compound; symmetry; theory; remark; photon energy at which the direct absorption coefficient reaches 1 μm⁻¹ [eV]; computed optical absorption onset relative to Eg [eV]; photon energy at which the direct absorption coefficient reaches 10 μm⁻¹ [eV]; linear absorption coefficient (direct transitions, 589 nm) [per μm]; η_max of an ideal 0.5 μm thick solar cell (direct transitions only) [%]
monoclinic La3BiMn8O20; Pm, No. 6; r²SCAN+U shifted to the HSE06 gap; -; 2.97; 0.13; 3.50; 0.00; 4.7
MnInCrO4; Imma; r²SCAN+U shifted to the HSE06 gap; -; 3.69; 0.27; 4.27; 0.00; 0.7
triclinic AgInCr2O8·2H2O; P-1, No. 2; r²SCAN shifted to the HSE06 gap; -; 2.89; 0.12; 3.06; 0.00; 5.7
trigonal BaBAsO5; P3121, No. 152; r²SCAN shifted to the HSE06 gap; -; 6.56; 0.74; 7.30; 0.00; 0.0
orthorhombic RbNaY2F8; Pmmm, No. 47; r²SCAN shifted to the HSE06 gap; -; 9.14; 0.53; 9.79; 0.00; 0.0
orthorhombic SiPI; Pca21, No. 29; r²SCAN+rVV10 shifted to the HSE06 gap; -; 3.16; 0.28; 3.29; 0.00; 2.7
triclinic Be2(BO3)(OH)·H2O; P1, No. 1; r²SCAN+rVV10 shifted to the HSE06 gap; -; 7.77; 0.28; 8.86; 0.00; 0.0
monoclinic LiCuRhF6; C2/c, No. 15; r²SCAN shifted to the HSE06 gap; -; 3.47; 0.04; 3.70; 0.00; 1.3
Er2Te4O11; C2/c; r²SCAN shifted to the HSE06 gap; 4f levels left out; 4.72; 0.10; 4.84; 0.00; 0.0
monoclinic MnGaCl5; C2/c, No. 15; r²SCAN+U+rVV10 shifted to the HSE06 gap; -; 4.82; 0.38; 5.57; 0.00; 0.0
orthorhombic CdSnSCl2; Cmcm, No. 63; r²SCAN+rVV10 shifted to the HSE06 gap; -; 3.43; 0.12; 3.93; 0.00; 1.5
rhombohedral Cs4KTl3Br8; R-3m, No. 166; r²SCAN+rVV10 shifted to the HSE06 gap; -; 4.53; 0.30; 5.16; 0.00; 0.0
Ba2CrTaO6; P63/mmc; r²SCAN+U shifted to the HSE06 gap; -; 4.04; 0.16; 4.27; 0.00; 0.0
LaTiSi2O7; C2; r²SCAN+U shifted to the HSE06 gap; -; 3.32; 0.08; 6.02; 0.00; 1.0
rhombohedral YCuF6; R-3, No. 148; r²SCAN shifted to the HSE06 gap; -; 4.35; 0.01; 4.41; 0.00; 0.0
trigonal Ba3Fe2HfO8; P-3m1, No. 164; r²SCAN+U shifted to the HSE06 gap; -; 4.29; 0.12; 4.84; 0.00; 0.0
triclinic C8H6Br4; P-1, No. 2; r²SCAN+rVV10 shifted to the HSE06 gap; -; 4.06; 0.19; 4.14; 0.00; 0.0
tetragonal SrLaGaO4; I4mm, No. 107; r²SCAN shifted to the HSE06 gap; -; 5.36; 0.58; 6.29; 0.00; 0.0
triclinic AgScCr2O8·2H2O; P-1, No. 2; r²SCAN shifted to the HSE06 gap; -; 2.93; 0.09; 3.03; 0.00; 4.6
trigonal MgTiWO6; P-31c, No. 163; r²SCAN shifted to the HSE06 gap; -; 4.53; 0.12; 4.62; 0.00; 0.0
tetragonal Fr2WOCl5; I4mm, No. 107; r²SCAN+U+rVV10 shifted to the HSE06 gap; -; 3.11; 0.41; 4.24; 0.00; 1.8
trigonal K2Fe2O(BO3)2; P321, No. 150; r²SCAN+U shifted to the HSE06 gap; -; 4.56; 0.05; 4.80; 0.00; 0.0
triclinic C23H16S; P-1, No. 2; r²SCAN+rVV10 shifted to the HSE06 gap; -; 3.04; 0.00; 3.17; 0.00; 4.1
hexagonal K3Si(NO3)F6; P63/mmc, No. 194; r²SCAN shifted to the HSE06 gap; -; 7.03; 1.45; 7.06; 0.00; 0.0
NaPbP3O9; P-1; r²SCAN shifted to the HSE06 gap; -; 6.28; 0.13; 6.52; 0.00; 0.0
triclinic BiTiAsO5; P-1, No. 2; r²SCAN+rVV10 shifted to the HSE06 gap; -; 3.82; 0.41; 4.19; 0.00; 0.3
tetragonal Ba2CeUO6; I4/m, No. 87; r²SCAN+U shifted to the HSE06 gap; -; 3.09; 0.40; 6.29; 0.00; 2.1
rhombohedral La3MoO6; R-3, No. 148; r²SCAN+U shifted to the HSE06 gap; -; 3.11; 0.25; 4.40; 0.00; 3.4
monoclinic Sn(SeO3)2; P21/c, No. 14; r²SCAN shifted to the HSE06 gap; -; 5.31; 0.36; 5.62; 0.00; 0.0
rhombohedral CaHf(SO4)3; R3c, No. 161; r²SCAN shifted to the HSE06 gap; -; 6.73; 0.04; 6.93; 0.00; 0.0
Zn2Mn3O8; C2/m; r²SCAN+U shifted to the HSE06 gap; -; 3.43; 0.37; 3.86; 0.00; 1.8
AgTiF6; C2/m; r²SCAN+rVV10 shifted to the HSE06 gap; -; 3.14; 0.03; 3.35; 0.00; 2.9